DFT results

HISS predicts that tetragonal ordered Sn₀.₁Ge₀.₃Si₀.₆ [I4̄m2, No. 119] has a mean atomic volume of 21.8 Å³ per atom.

PET-OMat-S (machine-learned potential) gives tetragonal SrCu₂GeSi [I4mm, No. 107] (remark: without LO-TO splitting) a maximum zone-center phonon frequency (no LO-TO splitting) of 285 cm^-1.

r2SCAN+rVV10 gives rhombohedral La₂ScAlO₆ [R3̄, No. 148] (remark: doubtful) a harmonic mean of the directional hole effective masses of 1.059 m0.

PBEsol predicts that cubic Sn₃P₄ [P4̄3m, No. 215] (remark: doubtful) has a direction-averaged lattice contribution to the thermal conductivity at 300 K of 10.17 W/mK and a κl,avg (300 K, no isotope scattering) of 11.09 W/mK.

PBEsol predicts that tetragonal CuAu₂Zn₃ [P4/mmm, No. 123] has an E_f of -0.18 eV/atom.

HSE06 predicts that AgAu5Cd2 [I4/mmm] has a mean atomic volume of 18.1 Å³ per atom.

PBEsol predicts that trigonal VNbMo₄ [P3̄m1, No. 164] has a lowest optical phonon frequency at Γ (imaginary shown as negative) of 188.0 cm^-1.

PBEsol+DMFT gives orthorhombic Mn₂Fe₂InGa₃ [Fmmm, No. 69] (remark: not the ground state) a calculated E_gap of 0.00 eV.